Calculations on CrCmO4 in I4122 with hybrid DFT (HSE06) yield a sizes of the largest moments within atomic spheres (Cm) of 6.47 μB and a sizes of the largest moments within atomic spheres (Cr) of 0.83 μB.
With DFT (r2SCAN), we obtain for ScCoGe (scandium cobalt germanide) in Pnma a states at the Fermi level of 0.29 per eV per atom.
Calculations on the Nb-V-Ni compound NbVNi in Imma with DFT (r2SCAN) yield a volume of 13.9 Å³/atom.
Calculations on the La-Mg-Pd compound LaMgPd in Pnma with DFT (r2SCAN) yield a states at the Fermi level per eV per atom of its element (La 5d) of 1.18, a states at the Fermi level per eV per atom of its element (La 4f) of 0.12 and a states at the Fermi level per eV per atom of its element (Pd 4d) of 0.12.